PET-MAD-S 1.6 (machine-learned potential) predicts that Cu4As (I4/m) (remark: without LO-TO splitting) has a highest zone-center phonon of 196 cm-1. SevenNet-l3i5 (machine-learned potential) predicts that SnFe2PbO6 (Pmn2_1) (remark: not the ground state; without LO-TO splitting) has a highest zone-center phonon of 621 cm-1. SevenNet-0 (machine-learned potential) gives La2NiS (Cmcm) (remark: without LO-TO splitting) a highest zone-center phonon of 237 cm-1. MACE-MPA-0+D3(BJ) (machine-learned potential) predicts that BaVF6 (R-3m) (remark: without LO-TO splitting) has a highest zone-center phonon of 592 cm-1. PET-MAD-S 1.6 (machine-learned potential) gives In6Au2Pd (Immm) (remark: without LO-TO splitting) a highest zone-center phonon of 150 cm-1. MACE-MPA-0 (machine-learned potential) predicts that Ni3La3Ge2 (Cmcm) (remark: without LO-TO splitting) has a highest zone-center phonon of 222 cm-1. DFT-PBEsol predicts that PtSc6Se5 (C2/m) (remark: without LO-TO splitting) has a highest zone-center phonon of 242 cm-1. DFT (LDA) predicts that CsRbIn2O2 (Cm) (remark: without LO-TO splitting) has a highest zone-center phonon of 394 cm-1. SevenNet-l3i5 (machine-learned potential) predicts that NbTiC (R3m) (remark: without LO-TO splitting) has a highest zone-center phonon of 534 cm-1. MACE-MPA-0 (machine-learned potential) gives InTi4SbN2 (P-6m2) (remark: without LO-TO splitting) a highest zone-center phonon of 489 cm-1. DFT-PBEsol predicts that NiSr2H5 (I4mm) (remark: without LO-TO splitting) has a highest zone-center phonon of 1494 cm-1. DFT-r2SCAN gives Co3Fe (P-3m1) (remark: doubtful; without LO-TO splitting) a highest zone-center phonon of 322 cm-1. DFT-PBEsol gives Zr4Cu3 (I4/mmm) (remark: without LO-TO splitting) a highest zone-center phonon of 221 cm-1. PET-MAD-S 1.6 (machine-learned potential) predicts that Rh2HfLa (P4/mmm) (remark: without LO-TO splitting) has a highest zone-center phonon of 168 cm-1. DFT-PBEsol gives Ni2PdCo (I-4m2) (remark: without LO-TO splitting) a highest zone-center phonon of 265 cm-1. PET-OMAD-S (machine-learned potential) predicts that Ca4N2ClI (R-3m) (remark: without LO-TO splitting) has a highest zone-center phonon of 492 cm-1. DFT-PBEsol predicts that Pd2Ca3 (P4/mbm) (remark: without LO-TO splitting) has a highest zone-center phonon of 218 cm-1. Stillinger-Weber (force field) predicts that Zn3CdSe2Te2 (Cm) (remark: without LO-TO splitting) has a highest zone-center phonon of 305 cm-1. DFT-PBEsol predicts that Al2Fe3Ti (P4/mmm) (remark: without LO-TO splitting) has a highest zone-center phonon of 360 cm-1. SevenNet-0 (machine-learned potential) predicts that Rh3Ru (P4/mmm) (remark: without LO-TO splitting) has a highest zone-center phonon of 171 cm-1. DFT-PBEsol predicts that BiSn2Sr2 (Cmmm) (remark: without LO-TO splitting) has a highest zone-center phonon of 174 cm-1. DFT-PBEsol predicts that MoGeSi (P4/nmm) (remark: without LO-TO splitting) has a highest zone-center phonon of 492 cm-1. DFT-PBEsol predicts that Ni5GeAs2 (Immm) (remark: without LO-TO splitting) has a highest zone-center phonon of 308 cm-1. PET-OMAD-S (machine-learned potential) predicts that Sc3CP (Cmcm) (remark: without LO-TO splitting) has a highest zone-center phonon of 520 cm-1.